| compound | symmetry | system | theory | remark | result |
|---|---|---|---|---|---|
| diamond cubic Si | Fd-3m | Al on Si's site next to a vacancy of Si, charge 0, spin 1/2, about C2h symmetry, nucleus: Si with 4 Si at 2.34 to 2.36 Å, 2.36 Å from the atom with the most spin, mean of 4 alike | PBEsol on HSE06 geometries | sensitive to the k-mesh | atomic spin population (Voronoi partitioning) 0.019 electrons |
| 4H-SiC | - | nearest-neighbor C_i–Al_Si pair, 4H polytype, charge 0, spin 1/2, on the quasi-cubic site of Si, about Cs symmetry, nucleus: Si with 5 C at 1.84 to 1.98 Å, 1.98 Å from the atom with the most spin | r2SCAN on HSE06 geometries | - | atomic spin population (Voronoi partitioning) 0.043 electrons |
| m-HfO2 | - | Ni_i, charge -1, spin 1/2, about C1 symmetry, nucleus: Hf with 7 O at 2.06 to 2.32 Å and 1 Ni at 2.56 Å, 2.56 Å from the atom with the most spin | PBEsol on HSE06 geometries | this charge is never the stable one | atomic spin population (Voronoi partitioning) 0.103 electrons |
| α-quartz SiO2 | - | Au_i, charge +2, spin 1/2, about C2 symmetry, nucleus: Si with 4 O at 1.57 to 1.70 Å, 2.88 Å from the atom with the most spin, mean of 2 alike | PBEsol on HSE06 geometries | - | atomic spin population (Voronoi partitioning) -0.001 electrons |
| zincblende Si0.5Ge0.5 | F-43m | Cu_Si, an ordered alloy, charge -2, spin 1/2, about Cs symmetry, nucleus: Cu with 4 Ge at 2.32 to 2.36 Å, part of the defect, 2.36 Å from the atom with the most spin | PBEsol on HSE06 geometries | - | atomic spin population (Voronoi partitioning) 0.166 electrons |
| β-Si3N4 | - | nearest-neighbor V_N–P_Si pair, charge +1, spin 1/2, on the N site with 3 Si at a mean 1.74 Å, about C1 symmetry, nucleus: Si with 4 N at 1.72 to 1.75 Å, 2.91 Å from the atom with the most spin | HSE06 | this charge is never the stable one | atomic spin population (Voronoi partitioning) 0.010 electrons; site-projected net spin of s character (PAW sphere) 0.002 electrons; p-projected spin magnetization within the atom's PAW sphere 0.005 electrons; Nd↑ − Nd↓ in the atom's PAW sphere 0.002 electrons |
| sinoite (Si2N2O) | - | V_O, charge -1, spin 1/2, about C1 symmetry, nucleus: Si with 3 N at 1.79 to 1.84 Å and 1 Si at 2.38 Å, with the most spin | DD-PBE0 on HSE06 geometries | - | atomic spin population (Voronoi partitioning) 0.279 electrons |